First-principles data

Q: What does r2SCAN give for hexagonal Sr₅InAl₅ in P6̄m2?
A: The Al–Al nearest-neighbor distance is 2.72 Å, the minimum Sr–Al interatomic distance is 3.34 Å and the minimum Sr–In interatomic distance is 3.39 Å.

Q: What does r2SCAN give for monoclinic Ca₃AuSi₂ in P2₁/c?
A: The plasma frequency ωp is 1.27 eV, the root-mean-square Fermi velocity is 2.16 ×10⁵ m/s, the ρ0λ product is 72.1 ×10⁻¹⁶ Ω m², the plasma frequency along the direction where it is lowest is 0.78 eV, the plasma frequency along the direction where it is highest is 1.56 eV and the ρλ along the most favorable axis is 51.5 ×10⁻¹⁶ Ω m².

Task: estimate the r2SCAN+rVV10 result for trigonal Ca₃As₂ in P3̄m1.
Answer: electron effective mass m* 0.79 mₑ

Task: estimate the r2SCAN result for V3Co4Zn in P4/mmm.
Answer: CIE L* 81, color coordinate a* 2, b* coordinate in CIELAB colour space -1 and CIELAB chroma C* 3

Q: What does r2SCAN shifted to the HSE06 gap give for tetragonal KMnP in P4/nmm?
A: The ordinary refractive index at 589 nm is 3.44 and the RI at 589 nm (along c) is 2.82.

Q: What does r2SCAN give for monoclinic CaC₂ in C2/m?
A: The carbon 2p occupation number per atom is 3.3 and the occupied C 2p band centre relative to the VBM is -2.08 eV.

Q: What does r2SCAN give for rhombohedral Ca₃BiRu₄O₁₄ in R3̄m?
A: The Bi quadrupolar coupling constant CQ (absolute value) is 473 MHz and the maximum bismuth nuclear quadrupole resonance (NQR) frequency is 78.9 MHz.

Q: What does r2SCAN give for orthorhombic ScCr₂B₄ in Immm?
A: The volume is 9.4 Å^3/atom.

Task: estimate the r2SCAN result for tetragonal Pd₆GaGe in I4̄2m.
Answer: palladium 4d occupation number per atom 9.3, EF-referenced center of mass of the occupied Pd 4d partial DOS -2.79 eV, gallium 4s occupation number per atom 1.2, EF-referenced center of mass of the occupied Ga 4s partial DOS -6.82 eV, gallium 4p occupation number per atom 2.0 and EF-referenced center of mass of the occupied Ga 4p partial DOS -3.80 eV

Task: estimate the r2SCAN+U result for trigonal Sr₃BiFe₂O₉ in P3̄m1.
Answer: mass density 6.35 g/cc

Q: What does r2SCAN give for tetragonal TaGeAs in P4/nmm?
A: The ρλ along the worst axis is 50.8 ×10⁻¹⁶ Ω m².

Q: What does r2SCAN give for orthorhombic TiWB in Fmmm?
A: The electronic DOS at the Fermi energy is 0.60 per eV per atom.

Task: estimate the r2SCAN+rVV10 result for monoclinic Tl₄ZnCl₆ in Cc.
Answer: minimum Zn–Cl interatomic distance 2.24 Å and minimum Tl–Cl interatomic distance 3.01 Å

Task: estimate the r2SCAN+rVV10 result for triclinic C₄H₁₁AuBIN₂ in P1̄.
Answer: boron electric field gradient (Vzz) -1.96 ×10²¹ V/m², asymmetry parameter of the electric field gradient at B 0.78, B quadrupolar coupling constant CQ (absolute value) 1.92 MHz, maximum boron nuclear quadrupole resonance (NQR) frequency 1.06 MHz, iodine electric field gradient (Vzz) 55.8 ×10²¹ V/m² and asymmetry parameter of the electric field gradient at I 0.01

Q: What does r2SCAN+rVV10 give for Co2PdSe6 in C2/m?
A: The plasma frequency ωp is 2.94 eV, the root-mean-square Fermi velocity is 4.49 ×10⁵ m/s, the ρ0λ product is 27.2 ×10⁻¹⁶ Ω m², the plasma frequency along the direction where it is lowest is 1.73 eV, the plasma frequency along the direction where it is highest is 3.78 eV and the ρλ along the most favorable axis is 16.9 ×10⁻¹⁶ Ω m².

Task: estimate the r2SCAN result for rhombohedral Ba₆Pt₂S in R3̄.
Answer: wavelength of the reflectance dip 470 nm and reflectance R(λ_dip) 12 %

Q: What does r2SCAN give for ZrTi2 in Cmcm?
A: The CIE L* is 83, the color coordinate a* is 0.00, the b* coordinate in CIELAB colour space is 2 and the CIELAB chroma C* is 2.

Q: What does r2SCAN give for hexagonal Hf₃GeC₂ in P6₃/mmc?
A: The volume-specific absorption cross-section σ_abs/V of a small sphere in H₂O (400–700 nm) is 16 μm²/μm³ and the volume-specific absorption cross-section σ_abs/V of a small sphere in H₂O (700–1350 nm) is 5.7 μm²/μm³.

Q: What does r2SCAN shifted to the HSE06 gap give for Na2CuAs in Cmcm?
A: The computed offset of the absorption onset above the band gap is 0.34 eV, the direct absorption onset at α = 10 μm⁻¹ is 1.72 eV, the linear absorption coefficient (direct transitions, 589 nm) is 28 per μm and the ideal solar cell efficiency η (thickness L = 0.5 μm, direct absorption) is 25.4 %.

Task: estimate the r2SCAN+rVV10 result for orthorhombic Cu₂At₃ in Imm2.
Answer: electronic DOS at the Fermi energy 0.73 per eV per atom

Q: What does r2SCAN+rVV10 give for monoclinic Tl₂SrPuSe₄ in P2/m?
A: The selenium 4p occupation number per atom is 4.6 and the occupied Se 4p band centre relative to the VBM is -2.05 eV.

Task: estimate the r2SCAN result for monoclinic CaY₅ in Cm.
Answer: yttrium 4d occupation number per atom 2.1 and EF-referenced center of mass of the occupied Y 4d partial DOS -0.98 eV

Q: What does r2SCAN+rVV10 give for tetragonal SrMgSnBr₆ in P4₂nm?
A: The average net Bader charge per Sr atom is 1.59 e, the average net Bader charge per Mg atom is 1.72 e, the average net Bader charge per Sn atom is 1.23 e and the average net Bader charge per Br atom is -0.76 e.

Task: estimate the r2SCAN result for Sr3Ni4Si4 in Immm.
Answer: spectral width of the hyperbolic regime 0.00 eV and ⟨ε2^inter⟩ (800–2500 nm) 32